DFT results

LDA run on orthorhombic RuB2, +0.75% shear strain between [001] and [100] finished: electronic DOS in a window of about ±0.2 eV centered on the Fermi energy = 0.216 states/eV per atom, strain energy E_s = 0.153 meV per atom, σ_shear = 0.759 GPa
PBEsol run on CaCo2Si2 in I4/mmm, +2.4% biaxial strain in the (001) plane, other dimensions held finished: electronic DOS in a window of about ±0.2 eV centered on the Fermi energy = 0.517 states/eV per atom, strain energy E_s = 16.33 meV per atom, average in-plane normal stress (+ tensile, − compressive) = 6.948 GPa
r2SCAN+rVV10 run on A15 V3Sn in Pm-3n, -1% uniaxial strain along [110] finished: electronic DOS in a window of about ±0.2 eV centered on the Fermi energy = 1.403 states/eV per atom, strain energy E_s = 0.402 meV per atom, uniaxial stress (+ tensile, − compressive) = -0.568 GPa
mTASK run on Mg3RhGa2 in Immm, -2% uniaxial strain along [100] finished: electronic DOS in a window of about ±0.2 eV centered on the Fermi energy = 0.407 states/eV per atom
PBEsol run on AlBAsSb in R3m finished: electronic DOS in a window of about ±0.2 eV centered on the Fermi energy = 0.269 states/eV per atom, mean Fermi velocity ⟨v_F⟩ = 4.748 10⁵ m/s
rVV10 run on NaGaSTe in P-3m1 finished: electronic DOS in a window of about ±0.2 eV centered on the Fermi energy = 0.802 states/eV per atom
PBEsol run on NiCu2 in C2/m, on the lattice of PtCu2 (remark: doubtful: the average over energy may be far from the value at the Fermi level itself, and can even change the other way) finished: electronic DOS in a window of about ±0.2 eV centered on the Fermi energy = 0.933 states/eV per atom
r²SCAN run on Au7Sn in Fm-3m, on the lattice of Pt7Sn finished: electronic DOS in a window of about ±0.2 eV centered on the Fermi energy = 0.278 states/eV per atom
PBEsol+SOC run on TiAgAl in P6_3/mmc finished: electronic DOS in a window of about ±0.2 eV centered on the Fermi energy = 0.967 states/eV per atom
TM run on SrAg2PbS4 in I-42m, +1.5% uniaxial strain along [100] finished: electronic DOS in a window of about ±0.2 eV centered on the Fermi energy = 0.572 states/eV per atom
LDA run on La3In2Ga in P-3m1 finished: electronic DOS in a window of about ±0.2 eV centered on the Fermi energy = 0.670 states/eV per atom
LDA run on Mg3Ca in Pm-3m, on the lattice of Mg3Y finished: electronic DOS in a window of about ±0.2 eV centered on the Fermi energy = 0.628 states/eV per atom
vdW-DF-C09 run on NbSiP in P4/nmm finished: electronic DOS in a window of about ±0.2 eV centered on the Fermi energy = 0.224 states/eV per atom
r2SCAN-L run on TaCoGe in P4/nmm, +1.5% uniaxial strain along [001], other dimensions held finished: electronic DOS in a window of about ±0.2 eV centered on the Fermi energy = 0.428 states/eV per atom
rev-vdW-DF2 run on AuB in I4/mmm, on the lattice of PtB finished: electronic DOS in a window of about ±0.2 eV centered on the Fermi energy = 0.434 states/eV per atom, mean Fermi velocity ⟨v_F⟩ = 6.792 10⁵ m/s
PBEsol run on TiCu2Ni2 in I4/mmm finished: electronic DOS in a window of about ±0.2 eV centered on the Fermi energy = 0.874 states/eV per atom, spin polarization near E_F = 8.82 %, largest atomic spin magnetic moment = 0.104 Bohr magnetons
r²SCAN run on Cu2In in P4/nmm finished: electronic DOS in a window of about ±0.2 eV centered on the Fermi energy = 0.363 states/eV per atom, unscreened plasma energy averaged over polarisation directions = 9.409 eV, in-plane Drude plasma frequency = 9.671 eV, intraband plasma frequency ω_p (E ∥ c) = 8.863 eV, directionally averaged resistivity–mean free path product = 6.988 10⁻¹⁶ Ω m², ρ_0λ within the basal plane = 6.601 10⁻¹⁶ Ω m²
HSE06 run on Mg2Ga in P4/nmm finished: electronic DOS in a window of about ±0.2 eV centered on the Fermi energy = 0.313 states/eV per atom
vdW-DF-C09 run on Pd3In2 in I4/mmm, on the lattice of Pd3Al2 finished: electronic DOS in a window of about ±0.2 eV centered on the Fermi energy = 0.314 states/eV per atom
optB88-vdW run on Heusler HfNi2Al finished: electronic DOS in a window of about ±0.2 eV centered on the Fermi energy = 0.717 states/eV per atom, mean Fermi velocity ⟨v_F⟩ = 3.867 10⁵ m/s
HSE06 run on Pd2InCu3 in P4/mmm, on the lattice of Pd2AgCu3 finished: electronic DOS in a window of about ±0.2 eV centered on the Fermi energy = 0.229 states/eV per atom
LDA run on Sc3NiCu2 in Cmmm, at 2 GPa finished: electronic DOS in a window of about ±0.2 eV centered on the Fermi energy = 0.707 states/eV per atom
HISS run on VMoPt4 in Pmmm finished: electronic DOS in a window of about ±0.2 eV centered on the Fermi energy = 0.407 states/eV per atom
HSE06 run on A15 Ta3Au, +1% biaxial strain in the (001) plane, other dimensions held finished: electronic DOS in a window of about ±0.2 eV centered on the Fermi energy = 1.071 states/eV per atom, strain energy E_s = 5.559 meV per atom, average in-plane normal stress (+ tensile, − compressive) = 5.043 GPa